Computed values

With r²SCAN, we obtain for Li₅La₅Si₄N₁₂ (space group P-4b2) a bulk elastic modulus of 137 GPa.